Simulation summary

AlS (R-3m)
functional: r2SCAN+rVV10
energy above hull (E_hull): 48 meV/atom
cohesive energy per atom: 4.41 eV/atom
crystal density: 2.24 g/cm3

lammerite (Cu3(AsO4)2) (P21/c)
functional: DFT-r2SCAN
energy above hull (E_hull): 0.0 meV/atom
cohesive energy per atom: 4.17 eV/atom
crystal density: 5.24 g/cm3
lab value: density 5.18 g/cm³ (lammerite)

RbPaI6 (C2/m)
functional: r2SCAN+rVV10
energy above hull (E_hull): 0.0 meV/atom
cohesive energy per atom: 3.27 eV/atom
crystal density: 4.76 g/cm3
formation energy E_f calculated with spin–orbit coupling (SOC): -1.222 eV/atom

high-temperature GeSe2
functional: r2SCAN+rVV10
energy above hull (E_hull): 9 meV/atom
cohesive energy per atom: 3.45 eV/atom
crystal density: 4.34 g/cm3
lab value: density 4.39 g/cm³ (layered, α-GeS2 type); GeSe2 (phase not stated): cohesive energy 3.14 eV per atom (heats of formation)

chalcopyrite ZnSiP2 (I-42d)
functional: DFT-r2SCAN
energy above hull (E_hull): 0.0 meV/atom
cohesive energy per atom: 3.63 eV/atom
crystal density: 3.41 g/cm3
lab value: density 3.39 g/cm³ (X-ray)

CaMg2(SO4)3 (P63/m)
functional: DFT-r2SCAN
energy above hull (E_hull): 6 meV/atom
cohesive energy per atom: 4.90 eV/atom
crystal density: 2.83 g/cm3

Sr6Cu3N5 (P42mc)
functional: DFT-r2SCAN
energy above hull (E_hull): 0.0 meV/atom
cohesive energy per atom: 3.93 eV/atom
crystal density: 4.79 g/cm3

La4V5Si4O22 (P-1)
functional: r2SCAN+U
energy above hull (E_hull): 0.0 meV/atom
crystal density: 5.08 g/cm3